First-principles data

Hf₀.₂₅Zr₀.₇₅O₂ (polar orthorhombic Pca2₁) doped with Sr on 6.25% of the cation sublattice and charge-balanced by vacancies on 3.12% of O sites (zero external stress, single Zr₂₃Hf₇Sr₂O₆₂ SQS cell, concerted ferroelectric switching by O migration across the cation layers via Pbcm) was studied in HSE06 on r2SCAN+rVV10 geometries (remark: not checked against measurements), where its transition-state energy for polarization switching, relative to the initial polar state equals 147.3 meV per formula unit.
Ca-Hf co-doped wurtzite AlN with 16.7% Ca and 16.7% Hf on the cation sites ((0001) film biaxially strained by +2%, one Al₃₂Ca₈Hf₈N₄₈ SQS, P reversal in 48 f.u., lowest path found, path unconstrained) was studied in HSE06 on r2SCAN+rVV10 geometries (remark: not checked against measurements), where its transition-state energy for polarization switching, relative to the initial polar state equals 39.6 meV per formula unit.